DFT results

## bare bixbyite In2O3(111), surface In atom (bonded to 5 O, and to F of the adsorbate; 0.8 Å below the adsorbate-free surface's top heavy atom; one of 2 alike) beside reacted HF (split into F (on In) and H (on O)), coverage 0.56 per nm²
r2SCAN on r2SCAN+rVV10 geometries results
remark: other products may be lower
Bader effective charge of indium in the ground state: 1.97 e
Bader charge of In with the core hole (hole charge included): 2.41 e
initial-state ΔBE(In 3d5/2) range across like atoms (max − min): 0.13 eV

## Pd2Si [P-62m], In migration by the vacancy mechanism, on Pd's site, paired with a vacancy of Pd
DFT-r2SCAN results
Bader charge on In at the saddle point: 0.76 e
local magnetic moment on In in the transition state: 0 μ_B
saddle-point relaxation volume: 9.5 Å³
d_min(In-Pd) at the TS: 2.57 angstrom
d_min(In-Si) at the TS: 2.77 angstrom